Calculations on double perovskite barium zinc tungstate with r²SCAN yield a net magnetic moment of 0.00 μB per atom.